DFT results

When CaRhO (P42/mmc) is calculated with SevenNet-l3i5 (machine-learned potential), the formation energy is -1.13 eV atom⁻¹.
When trigonal Bi₃ScSb₂S₉ (P3m1, trigonal) is calculated with MACE-MPA-0+D3(BJ) (machine-learned potential), the formation energy is -0.68 eV atom⁻¹.
We ran rev-vdW-DF2 on monoclinic copper ruthenium iodide (CuRuI₆) (C2/m, monoclinic) and found that its formation energy is -0.37 eV atom⁻¹.
We ran r2SCAN on orthorhombic Zr-Ti-Co-Cu compound Zr₂TiCo₃Cu₆ (Cmcm, orthorhombic) and found that its formation energy is -0.09 eV atom⁻¹.
When tetragonal TcTlCsFCl₅ (P4₂mc, tetragonal) is calculated with r2SCAN, the formation energy is -1.45 eV atom⁻¹.
We ran MACE-MPA-0 (machine-learned potential) on trigonal calcium scandium manganese germanide (CaScMn₂Ge₂) (P-3m1, trigonal) and found that its formation energy is -0.40 eV atom⁻¹.
When trigonal B₅AlP₅As (P3m1, trigonal) is calculated with PET-OMAD-S (machine-learned potential), the formation energy is -0.25 eV atom⁻¹.
When rhombohedral potassium scandium niobium oxide (KSc₂NbO₆) (R3, rhombohedral) is calculated with HSE06, the formation energy is -3.12 eV atom⁻¹.
We ran LDA on orthorhombic IrOBr (Pmmn, orthorhombic) (remark: doubtful: it includes the strain energy of another functional's geometry) and found that its formation energy is -0.52 eV atom⁻¹.
When tetragonal YSbO₄ (I4₁/amd, tetragonal) is calculated with PBEsol, the formation energy is -2.32 eV atom⁻¹.
When orthorhombic beryllium zinc selenide (BeZnSe₂) (Pmc2₁, orthorhombic) is calculated with PET-OMAD-S (machine-learned potential), the formation energy is -0.72 eV atom⁻¹.
We ran LDA on orthorhombic Mn-Co compound MnCo (Pnma, orthorhombic) (remark: doubtful: it includes the strain energy of another functional's geometry) and found that its formation energy is -0.04 eV atom⁻¹.
We ran PET-MAD-S 1.6 (machine-learned potential) on trigonal Sb₃TeS₂ (P-3m1, trigonal) (remark: doubtful: it includes the strain energy of another functional's geometry) and found that its formation energy is -0.16 eV atom⁻¹.
When monoclinic Ag-Rh-Cu-Al compound Ag₃Rh₃Cu₆Al₄ (Cm, monoclinic) is calculated with LDA (remark: doubtful: it includes the strain energy of another functional's geometry), the formation energy is -0.29 eV atom⁻¹.
When Ca4Ir2Ni2AlGa (C2) is calculated with PBEsol, the formation energy is -0.45 eV atom⁻¹.
When cubic V-Ir compound VIr (Pm-3m, cubic) is calculated with PBEsol, the formation energy is -0.20 eV atom⁻¹.
We ran LDA on Cu3Co2PtNi2 (Fmmm) (remark: doubtful: it includes the strain energy of another functional's geometry) and found that its formation energy is 0.11 eV atom⁻¹.
We ran MACE-MPA-0 (machine-learned potential) on trigonal Pb₂NbS₅Se (P3m1, trigonal) (remark: doubtful: it includes the strain energy of another functional's geometry) and found that its formation energy is -0.23 eV atom⁻¹.
We ran vdW-DF-cx on hexagonal GaInSSe (P6₃mc, hexagonal) (remark: doubtful: it includes the strain energy of another functional's geometry) and found that its formation energy is -0.58 eV atom⁻¹.
When AuSn5Sb4 (I4/mmm) is calculated with PET-OMat-S (machine-learned potential), the formation energy is -0.01 eV atom⁻¹.
We ran HSE06 on B4NP2Sb (P3m1) (remark: doubtful: it includes the strain energy of another functional's geometry) and found that its formation energy is 0.15 eV atom⁻¹.
When trigonal Fe-Al compound Fe₂Al₃ (P-3m1, trigonal) is calculated with r2SCAN (remark: not the ground state; doubtful), the formation energy is -0.17 eV atom⁻¹.
We ran HSE06 on cubic Zr-In-Bi compound Zr₆InBi (Pm-3, cubic) (remark: doubtful: it includes the strain energy of another functional's geometry) and found that its formation energy is -0.26 eV atom⁻¹.
We ran PBEsol on Au2Ag6As (Immm) and found that its formation energy is 0.00 eV atom⁻¹.